Simulation summary

With PBEsol, we obtain for orthorhombic ordered Ba<sub>0.5</sub>Sr<sub>0.5</sub>TiO<sub>3</sub> (space group Amm2) ([100] axis strained uniaxially by -1%) a longest Ba bond length in the first coordination shell of 2.881 angstrom.